Calculated properties

orthorhombic Ni2Si (Pnma), Mo diffusing by the vacancy mechanism, substitutional on the Ni site, paired with a Ni vacancy, b < a < c setting by PBEsol on r2SCAN geometries (remark: the same calculation in r2SCAN missed its lab check) → extrinsic diffusion activation energy (fixed vacancy concentration) 1.66 eV
PbSe (Fm-3m), (110) surface, 17.5 Å slab, relaxed in the 1×1 cell, cut between atomic planes 2.18 Å apart, with Pb and Se outermost on both sides by DFT-r2SCAN (remark: may be a surface state) → ionization energy from the highest occupied level 4.69 eV
Ga dangling bond (backed by three As) with Si in place of the Ga near the interface of Al2O3 on In0.5Ga0.5As(110), In0.5Ga0.5As side, 1.1 Å from interface 1, i.e. the upper (110) face of In0.5Ga0.5As meeting Al2O3 by DFT-HSE06 (remark: one site in one model) → net spin magnetic moment in charge state +2 0.00 μB, d_min of the Si atom (bond to As, q = +2) 2.274 angstrom, Q(Si) from IAO analysis, charge state +2 0.41 e
amorphous HfO2 with 6.7 OH per nm², W atom (in Cl5W; bonded to 5 Cl, and to O of the surface) of reacted WCl6 (split into Cl5W (on Hf and O) and Cl (on Hf)), coverage 0.84 per nm² by r2SCAN+rVV10 (remark: one small patch, and a learned potential made the glass; other products may be lower) → shortest W–Cl bond 2.24 angstrom, W-Cl bond length (max) 2.49 angstrom, distance from adsorbate W to the bonded surface O atom 1.75 angstrom, height z (z = 0 at the top heavy atom of the adsorbate-free surface) 1.2 angstrom
an O vacancy near the interface of HfO2/SiO2 on Si(001) (model 2), 2.8 Å into the amorphous SiO2 from interface 3, the second interface of SiO2 with HfO2, at a site bonded to 2 Si, Fermi level at the VBM of Si, against O2 molecules by DFT-HSE06 (remark: one site in one model; not checked against measurements) → ΔHf (q = 0) 5.51 eV
wurtzite AlN, point defect Pt_Al, charge -1, spin 1, about Cs symmetry, nucleus: Pt with 4 N at 2.11 to 2.17 Å, part of the defect and with the most spin by PBEsol on HSE06 geometries (remark: transition-metal guests' couplings missed their lab check; much of the isotropic part may be the PAW potential's error; the orbital term is left out, and may be large) → average of the three principal values of the ¹⁹⁵Pt hyperfine tensor -428 MHz
H2 on IrSi(011) (axes b < a < c), Si termination, precovered with 8.9 Cl per nm², 1.57 nm² of surface per periodic cell by rev-vdW-DF2 (remark: this method missed its lab check on clean surfaces; it binds differently on the clean surface) → change in adsorption energy relative to the clean surface (positive = weaker binding) -0.06 eV
a-In-Ga-O (cation ratio In:Ga = 1:2), O atom (bonded to 2 In and 2 Ga; 2.96 Å from the defect) at an O vacancy holding one H (charge -1; as H on metal; the missing O was bonded to 2 Ga; nearest metals Ga at 1.4 Å, Ga at 1.7 Å, Ga at 2.6 Å, In at 2.9 Å and In at 3.5 Å) by DFT-r2SCAN (remark: such values missed their lab check; a learned potential made the glass; metals trap two of the electrons, and in HSE06 such forms are almost never as stable as charge +1; the sign means little, as η is near 1) → ¹⁷O quadrupole coupling constant (C_Q) -2.98 MHz, ηQ 0.98
GaN(0001) partially Cl-terminated, 3 Cl to every 4 top-layer Ga, one impact of a neutral 35 eV Ar atom, target at 0 K, bombarded at normal incidence, line of incidence 1.42 Å from Cl (1.8 Å above the surface) and 0.16 Å from Ga (0.1 Å deep), depth zero at the highest host atom, negative on the vacuum side by r2SCAN molecular dynamics (remark: the total energy wasn't well conserved; one trajectory, not a mean) → instantaneous projectile kinetic energy (t = 34.6 fs) 16.48 eV, instantaneous projectile kinetic energy (t = 39.3 fs) 10.80 eV, instantaneous projectile kinetic energy (t = 58.1 fs) 2.33 eV, instantaneous projectile kinetic energy (t = 108.5 fs) 4.36 eV, instantaneous projectile kinetic energy (t = 147.5 fs) 5.63 eV, instantaneous projectile kinetic energy (t = 172.2 fs) 5.80 eV
cubic PtAl (P213), freestanding 0.73 nm (100) film, 6-layer slab, both surfaces Al/Pt-terminated, cut 0.92 Å above the underlying Al/Pt layer, 4.2 O atoms/nm² ordered on the upper surface only, T = 300 K, transport along the lower-conductance in-plane <100> direction, atomic-sphere projection by DFT-r2SCAN → G_ads/G_total (ballistic, adsorbed O) 4.0 %, G_layer/G_total (ballistic, layer 1 from the top, Al/Pt) 15.6 %, G_layer/G_total (ballistic, layer 2 from the top, Al/Pt) 15.7 %, G_layer/G_total (ballistic, layer 3 from the top, Al/Pt) 15.5 %, G_layer/G_total (ballistic, layer 4 from the top, Al/Pt) 16.1 %, G_layer/G_total (ballistic, layer 5 from the top, Al/Pt) 16.2 %
zinc-blende ZnS (F-43m), point defect C_S, chemical potentials referenced to the elemental phases by rev-vdW-DF2 with HSE06 band edges (remark: not checked against measurements) → defect formation energy E^f for a mid-gap Fermi level 5.38 eV, ground-state defect charge for EF − EV = Eg/2 -1 e
the gas-phase ligand exchange RhCl3 + Si2H6 → RhHCl2 + SiH3SiH2Cl by transition-state theory with Eckart tunneling on CCSD(T)//ωB97X-D3(BJ) (remark: not checked against measurements; in ωB97M-V at 300 °C it's limited by collisions, so only an upper bound; a ground state's spin is unsure; needs a change of spin, so may be far slower; overstated, as the saddle lies below the reactants; a path in another spin may be far faster; its basis overbinds saddles with such heavy atoms, so the barrier is probably too low) → log10 of the HPL rate coefficient (cm³ molecule⁻¹ s⁻¹) on the triplet PES at 100 °C -9.5, log10 of the HPL rate coefficient (cm³ molecule⁻¹ s⁻¹) on the triplet PES at 200 °C -9.4, log10 of the HPL rate coefficient (cm³ molecule⁻¹ s⁻¹) on the triplet PES at 300 °C -9.5, log10 of the HPL rate coefficient (cm³ molecule⁻¹ s⁻¹) on the triplet PES at 400 °C -9.6
Mg on Hf's site near the interface of amorphous HfO2 on amorphous InGaZn4O7, 0.7 Å into the amorphous HfO2 from interface 1, at a site bonded to 5 O, Fermi level at the VBM of amorphous InGaZn4O7, against hcp Mg and hcp Hf by DFT-r2SCAN (remark: one site in one model; not checked against measurements) → ΔHf (q = +1) 5.43 eV, ΔHf (q = 0) 5.87 eV, ΔHf (q = -1) 6.64 eV
amorphous In-Ga-Zn-O (In:Ga:Zn = 1:4:1), In atom (with a share of the trapped electrons; neighbours O at 2.10, 2.14, 2.21 and 2.57 Å; nearest metal Ga at 2.67 Å; 1.56 Å from the defect) at an O vacancy with one H 2.0 Å away (charge -1; as H on metal; the missing O was bonded to 1 In and 2 Ga; the metals nearest to the vacant site are Ga at 1.5 Å, In at 1.6 Å, Ga at 2.3 Å, Ga at 3.3 Å and Zn at 3.6 Å) by r2SCAN ΔSCF (remark: not checked against measurements; a learned potential made the glass; metals trap two of the electrons, and in HSE06 such forms are almost never as stable as charge +1; without the cell's charged background, about 0.2 eV higher per unit of positive charge) → core-electron binding energy shift ΔCEBE of In 3d from the In mean in the defect-free film -0.35 eV
gaseous Hf(OH)3I by ωB97X-D3(BJ) → dipole moment 3.84 D
a-ZrO2/a-Al2O3 stack, interstitial H (charge -1; 4.0 Å into the amorphous ZrO2 from the interface; nearest its centre are H at 0.0 Å, Zr at 2.1 Å and Zr at 2.2 Å) in a stack by PBEsol on HSE06 geometries (remark: atoms' shifts narrowly missed their lab check; one small model of the interface; includes a wider rearrangement of the stack) → Zr 3d ΔBE due to the defect (initial state, single atom, r = 2.1 Å from the defect centre) -0.06 eV, Zr 3d ΔBE due to the defect (initial state, single atom, r = 2.2 Å from the defect centre) -0.33 eV, defect-induced chemical shift of the oxygen 1s binding energy (initial state, one atom, lower-valued of 2 environments at 2.3 Å from the defect centre) -0.27 eV, defect-induced O 1s XPS binding energy shift in the initial-state approximation for the one atom of the higher-valued of 2 types located 2.3 Å from the center of the defect 0.12 eV, O 1s ΔBE due to the defect (initial state, single atom, r = 2.4 Å from the defect centre) -0.26 eV, defect-induced chemical shift of the oxygen 1s binding energy (initial state, one atom, lower-valued of 2 environments at 2.5 Å from the defect centre) -0.13 eV
GaSb (F-43m) at 6.25% Sn occupancy of the Ga site (1.1×10²¹ Sn atoms per cm³), periodically repeated neutral impurity, at the pure host's r2SCAN+rVV10 lattice constants, SOC not included by TASK on r2SCAN geometries (remark: not checked against measurements; the sampled k-points may miss some valleys) → EF − EC 0.612 eV
polar Pca2₁ ZrO2 containing Er on 6.25% of cation sites together with compensating O-site vacancies on 1.56% of O sites, 0% biaxially strained (001) film, disorder represented by a single Zr30Er2O63 SQS, concerted polarization flip via Pbcm as the oxygens pass between cations from one side of their plane to the other by DFT-r2SCAN (remark: the same calculation in r2SCAN+rVV10 missed its lab check; real films switch at far lower fields) → homogeneous-switching coercive field from the path's steepest slope, forward 16.1 MV/cm, Ec (intrinsic, max. path slope, backward) 15.4 MV/cm
nitrogen substituting for oxygen near the interface of amorphous HfO2 on amorphous In3GaZn2O8, 0.5 Å from interface 1 in a-In3GaZn2O8, coordinated by 1 Ga, 1 Hf and 1 Zn by DFT-r2SCAN (remark: one site in one model; a metastable level in HSE06; the glass itself may hold the carrier; includes a wider rearrangement of the stack; not converged with the cell's size; the same calculation in HSE06 missed its lab check) → ε(+3/+2) − E_VBM, a-In3GaZn2O8 0.89 eV, ε(+2/+1) − E_VBM, a-In3GaZn2O8 0.67 eV
monoclinic ZrO2 (P21/c), F migration by the vacancy mechanism, path: the lowest for long-range travel within one plane, on O's site, paired with a vacancy of O, charge +1 by DFT-HSE06 (remark: a rival form or path lies close; not checked against measurements) → migration volume ΔVm = ∂Em/∂P -0.8 Å3, dE_m/dε for in-plane biaxial strain, (001) plane (ε > 0 in tension) 0 meV/%, dE_m/dε (uniaxial stress ∥ [100], tensile ε > 0) -7 meV/%
reaction AlH(CH3)2* → Al(CH3)2* + H* on Al-terminated γ-TiAl(110) precovered with 4.4 N(CH3)2 per nm², 1.37 nm² of surface per periodic cell by harmonic transition-state theory on r2SCAN+rVV10//rev-vdW-DF2 (remark: the same calculation in rev-vdW-DF2 missed its lab check on clean surfaces' barriers; the layer rearranges into a higher form than its reference, and a lower one may exist; an adsorbed state may be short-lived; the slab's lower magnetic state isn't used) → log10 of the forward rate coefficient in s⁻¹ at 200 °C 13.0, log10 of the forward rate coefficient in s⁻¹ at 300 °C 13.1, log10 of the forward rate coefficient in s⁻¹ at 400 °C 13.1
an extra Co atom in amorphous silicon oxycarbide with 9% C and no H, mean over cells' lowest sites by DD-PBE0 on r2SCAN geometries (remark: not checked against measurements; the glass is a bond-switching model; this method may prefer other sites) → (+1/0) CTL above the VBM 4.15 eV, (0/-1) CTL above the VBM 5.59 eV
a-Ga-Zn-O (cation ratio Ga:Zn = 1:2), O atom (bonded to 1 Ga and 2 Zn; 3.15 Å from the defect) at an O vacancy (charge +2; the missing O was bonded to 1 Ga and 2 Zn; nearest metals Zn at 2.4 Å, Ga at 2.4 Å, Zn at 3.0 Å, Zn at 3.2 Å and Zn at 3.5 Å) by LAK on r2SCAN geometries (remark: such values missed their lab check; a learned potential made the glass) → ¹⁷O quadrupole coupling constant (C_Q) 4.45 MHz
saddle point for Cl migration into the Si-terminated (10-12) surface of TaSi2, Cl coverage 1.0 atoms/nm², between the most stable subsurface sites at depths of up to 2.15 Å and 2.15–4.3 Å by rev-vdW-DF2 (remark: the saddle leads to a state with a displaced host atom) → signed vertical distance of Cl above the clean slab's top atoms -4.14 angstrom, nearest Cl–Si separation 2.17 angstrom, nearest Cl–Ta separation 2.27 angstrom, net Bader charge of Cl -1.02 e
F-covered Rh(100) at a coverage of 3.5 F atoms/nm², starting from the clean surface, reaction HF(g) → F(surface) + 1/2 H2(g), simulation cell with a 1.15 nm² cross-section parallel to the surface by r2SCAN+rVV10 (remark: this method missed its lab check; its electronic state is in doubt) → average reaction energy from zero to this coverage -0.33 eV
protonolysis intermediate (Pt(CH2CHCH2)2 + HI → Pt(CH2CHCH2)I + CH3CHCH2, gas phase), singlet spin state, its reacting bonds limited to the old platinum–carbon and the new platinum–iodine by PBE0-D3(BJ)//ωB97X-D3(BJ) (remark: not checked against measurements) → 298 K enthalpy referenced to the isolated reactants -32.0 kJ/mol
cubic Ni3Al (Pm-3m), random distribution of Ni on the Al sublattice, defects on 12.0 out of 100 sites in the crystal or 48% of aluminum positions, ferromagnetic start, no atomic motion, orientational average, majority and minority spins conducting in parallel by r2SCAN + Kubo-Greenwood on PBEsol geometries (remark: spin mixing could raise it; spin-orbit coupling, which is left out, would probably raise it; any ferromagnetism of this host is weak, and may not be real; this functional tends to overestimate metals' moments) → ρ0 24.2 μΩ cm, concentration-normalised residual resistivity of the defects 2.0 μΩ cm per % of sites
amorphous In-Ga-Zn-O (In:Ga:Zn = 3:1:1), In atom (bonded to 6 O; 3.57 Å from the defect) at an O vacancy holding one H (charge +1; as H on metal; the missing O was bonded to 1 In and 2 Ga; nearest metals Ga at 1.9 Å, Ga at 2.2 Å, In at 2.8 Å, In at 3.4 Å and In at 3.5 Å) by DFT-r2SCAN (remark: not checked against measurements; a learned potential made the glass; without the cell's charged background, about 0.2 eV higher per unit of positive charge; with the core hole its sign may differ) → In 1s binding energy shift without final-state effects, relative to the In average in the defect-free film 0.02 eV, initial-state indium 1s core-electron binding energy minus that of the same atom without the defect 0.06 eV
Si2ON2 (Cmc21), interstitial Zn by DD-RSH-CAM (remark: a lower state may be missing; a charge may not be stable; the carriers may be the host's own; the host's gap may be too wide; this method missed its lab check) → (-2/-4) CTL below the CBM 0.27 eV
H elimination from Mo((CH3)3CN)2(N(CH3)2)2* to Mo((CH3)3CN)2(CH3NCH2)(N(CH3)2)* + H* on the Mo(321) slab precovered by 5.4 CO species per nm², 1.67 nm² of surface per periodic cell by rev-vdW-DF2 (remark: this method missed its lab check on clean surfaces' barriers; the barrier may be far too high, as the path may not begin at the reactant's lowest pose) → energy barrier for the surface reaction from the adsorbed initial state 0.97 eV, transition-state energy relative to the gas-phase reactant -2.32 eV
additional C atom in a-W36Si14N50, in one cell, at the highest saddle of the easiest endless path, with nearby atoms N 1.96, W 1.97, W 2.09, W 2.13 Å away by DFT-r2SCAN (remark: a learned potential made the glass) → imaginary vibrational frequency of C in the fixed host, lowest of three modes 236 cm^-1, vibrational wavenumber of C in the frozen host (intermediate of three modes) 500 cm^-1, C vib. freq. (highest of 3, fixed host) 782 cm^-1
α-quartz SiO2, C_O–Mg_Si, charge-state-specific ground-state geometry by DFT-r2SCAN (remark: depends on the cell's size; not checked against measurements) → relaxation volume in charge state +1 with the Fermi level at the valence band maximum -25.2 Å3, relaxation volume for q = +1, EF at the CBM -10.3 Å3